Simulation summary

[r²SCAN] amorphous ternary oxide containing indium and zinc in a mole ratio of 5 to 1, In atom (neighbours O at 2.07, 2.14, 2.15, 2.15 and 2.19 Å; nearest metal Zn at 3.02 Å; 2.54 Å from the defect) at an O vacancy (charge +2; the missing O was bonded to 2 In and 1 Zn; nearest metals Zn at 2.1 Å, In at 2.5 Å, In at 2.5 Å, Zn at 2.6 Å and In at 3.4 Å) (remark: such values missed their lab check, which had only other elements; a learned potential made the glass): C_Q (e²qQ/h) of ¹¹⁵In = -246 MHz, asymmetry parameter η of the electric field gradient tensor = 0.57
[LAK on r2SCAN geometries] a-In–Ga–Zn–O with cation ratio In:Ga:Zn = 3:1:1, In atom (bonded to 5 O; 2.79 Å from the defect) at interstitial H (charge -1; as a hydroxyl; nearest metals In at 2.7 Å, In at 2.7 Å, In at 2.7 Å, In at 2.8 Å and Ga at 3.1 Å) (remark: such values missed their lab check, which had only other elements; a learned potential made the glass; metals trap two of the electrons, and in HSE06 such forms are almost never as stable as charge +1; includes a lasting rearrangement of the glass; the sign means little, as η is near 1): C_Q (e²qQ/h) of ¹¹⁵In = -114 MHz
[r²SCAN] amorphous In-Ga oxide (In:Ga = 2:1), In atom (bonded to 6 O; to 5 O without the defect; 2.82 Å from the defect) at an O vacancy (charge 0; the missing O was bonded to 2 In and 2 Ga; nearest metals Ga at 1.6 Å, Ga at 1.7 Å, In at 2.6 Å, In at 2.8 Å and Ga at 3.4 Å) (remark: such values missed their lab check, which had only other elements; a learned potential made the glass; includes a lasting rearrangement of the glass): C_Q (e²qQ/h) of ¹¹⁵In = -215 MHz, asymmetry parameter η of the electric field gradient tensor = 0.48
[r²SCAN] a-In–Ga–Zn–O with cation ratio In:Ga:Zn = 2:3:1, In atom (bonded to 5 O; 3.57 Å from the defect) at an O vacancy holding two H (charge +2; as one H on metal and a hydroxyl; the missing O was bonded to 2 In and 2 Ga; nearest metals Ga at 1.9 Å, Ga at 2.4 Å, In at 2.5 Å, In at 3.0 Å and In at 3.4 Å) (remark: such values missed their lab check, which had only other elements; a learned potential made the glass): C_Q (e²qQ/h) of ¹¹⁵In = -201 MHz, asymmetry parameter η of the electric field gradient tensor = 0.73
[r²SCAN] amorphous ternary oxide containing indium and zinc in a mole ratio of 2 to 1, In atom (bonded to 5 O; 3.45 Å from the defect) at an O vacancy (charge +2; the missing O was bonded to 1 In and 3 Zn; nearest metals Zn at 1.8 Å, Zn at 2.0 Å, In at 2.7 Å, Zn at 2.7 Å and In at 3.3 Å) (remark: such values missed their lab check, which had only other elements; a learned potential made the glass): C_Q (e²qQ/h) of ¹¹⁵In = -184 MHz, asymmetry parameter η of the electric field gradient tensor = 0.75
[HSE06 on r2SCAN geometries] amorphous In₂O₃, In atom (bonded to 6 O at 2.07 to 2.57 Å), defect-free, quenched sample 6 (remark: such values missed their lab check, which had only other elements; a learned potential made the glass): C_Q (e²qQ/h) of ¹¹⁵In = -178 MHz
[HSE06 on r2SCAN geometries] amorphous ternary oxide containing indium and gallium in a mole ratio of 3 to 1, In atom (bonded to 5 O at 2.08 to 2.28 Å), defect-free, quenched sample 5 (remark: such values missed their lab check, which had only other elements; a learned potential made the glass): C_Q (e²qQ/h) of ¹¹⁵In = 148 MHz
[LAK on r2SCAN geometries] amorphous ternary oxide containing indium and gallium in a mole ratio of 1 to 2, In atom (bonded to 6 O; 2.97 Å from the defect) at an O vacancy holding one H (charge -1; as H on metal; the missing O was bonded to 3 Ga; nearest metals Ga at 2.0 Å, Ga at 2.0 Å, Ga at 2.6 Å, In at 3.2 Å and Ga at 3.3 Å) (remark: such values missed their lab check, which had only other elements; a learned potential made the glass; metals trap two of the electrons, and in HSE06 such forms are almost never as stable as charge +1): C_Q (e²qQ/h) of ¹¹⁵In = -346 MHz
[r²SCAN] a-In–Ga–Zn–O with cation ratio In:Ga:Zn = 10:1:1, In atom (bonded to 6 O at 2.12 to 2.50 Å) (the lower in coupling of 2 such), defect-free, quenched sample 6 (remark: such values missed their lab check, which had only other elements; a learned potential made the glass): C_Q (e²qQ/h) of ¹¹⁵In = -245 MHz, asymmetry parameter η of the electric field gradient tensor = 0.83
[HSE06 on r2SCAN geometries] amorphous In-Ga-Zn oxide (In:Ga:Zn = 3:2:1), In atom (with a share of the trapped electrons; neighbours O at 2.05, 2.23, 2.25 and 2.27 Å; nearest metal Ga at 2.84 Å; 1.78 Å from the defect) at an O vacancy with one H 2.0 Å away (charge -1; as H on metal; the missing O was bonded to 3 In and 1 Ga; the metals nearest to the vacant site are Ga at 1.8 Å, In at 1.8 Å, In at 2.2 Å, In at 2.4 Å and Ga at 3.8 Å) (remark: such values missed their lab check, which had only other elements; a learned potential made the glass; it may ionize in a larger cell; metals trap two of the electrons, and in HSE06 such forms are almost never as stable as charge +1; the sign means little, as η is near 1): C_Q (e²qQ/h) of ¹¹⁵In = -183 MHz, asymmetry parameter η of the electric field gradient tensor = 0.91
[HSE06 on r2SCAN geometries] a-In–Ga–Zn–O with cation ratio In:Ga:Zn = 2:1:3, In atom (bonded to 6 O at 2.11 to 2.24 Å), defect-free, quenched sample 3 (remark: such values missed their lab check, which had only other elements; a learned potential made the glass): C_Q (e²qQ/h) of ¹¹⁵In = -182 MHz
[LAK on r2SCAN geometries] amorphous ternary oxide containing indium and zinc in a mole ratio of 1 to 1, In atom (bonded to 6 O; 3.73 Å from the defect) at an O vacancy with one H 2.2 Å away (charge -1; as H on metal; the missing O was bonded to 2 In and 1 Zn; the metals nearest to the vacant site are In at 1.6 Å, In at 1.8 Å, Zn at 2.3 Å, In at 3.2 Å and In at 3.3 Å) (remark: such values missed their lab check, which had only other elements; a learned potential made the glass; the structure isn't a minimum in HSE06; it may ionize in a larger cell; metals trap two of the electrons, and in HSE06 such forms are almost never as stable as charge +1): C_Q (e²qQ/h) of ¹¹⁵In = 236 MHz
[HSE06 on r2SCAN geometries] amorphous In-Ga-Zn oxide (In:Ga:Zn = 4:1:1), In atom (bonded to 4 O at 2.03 to 2.13 Å), defect-free, quenched sample 7 (remark: such values missed their lab check, which had only other elements; a learned potential made the glass): C_Q (e²qQ/h) of ¹¹⁵In = -254 MHz
[HSE06 on r2SCAN geometries] amorphous In-Ga-Zn oxide (In:Ga:Zn = 2:1:2), In atom (bonded to 5 O; 3.58 Å from the defect) at interstitial H (charge -1; as a hydroxyl; nearest metals Zn at 2.6 Å, Zn at 2.7 Å, In at 2.7 Å, Ga at 3.0 Å and Zn at 3.2 Å) (remark: such values missed their lab check, which had only other elements; a learned potential made the glass; it may ionize in a larger cell; metals trap two of the electrons, and in HSE06 such forms are almost never as stable as charge +1; includes a lasting rearrangement of the glass): C_Q (e²qQ/h) of ¹¹⁵In = -128 MHz
[HSE06 on r2SCAN geometries] amorphous In-Ga-Zn oxide (In:Ga:Zn = 5:1:6), In atom (bonded to 5 O; 3.44 Å from the defect) at an O vacancy with one H 2.1 Å away (charge -1; as H on metal; the missing O was bonded to 2 In and 2 Zn; the metals nearest to the vacant site are In at 1.4 Å, Zn at 2.2 Å, Zn at 2.6 Å, Zn at 2.7 Å and In at 2.7 Å) (remark: such values missed their lab check, which had only other elements; a learned potential made the glass; the structure isn't a minimum in HSE06; it may ionize in a larger cell; metals trap two of the electrons, and in HSE06 such forms are almost never as stable as charge +1): C_Q (e²qQ/h) of ¹¹⁵In = 135 MHz
[LAK on r2SCAN geometries] amorphous InGaZnO4 (cooled at 3 K/ps), In atom (bonded to 6 O; 3.40 Å from the defect) at an O vacancy with one H 4.4 Å away (charge +1; as H on metal; the missing O was bonded to 2 Ga and 1 Zn; the metals nearest to the vacant site are Ga at 1.8 Å, Ga at 2.0 Å, Zn at 2.7 Å, Zn at 2.9 Å and Zn at 3.2 Å) (remark: such values missed their lab check, which had only other elements; a learned potential made the glass): C_Q (e²qQ/h) of ¹¹⁵In = -135 MHz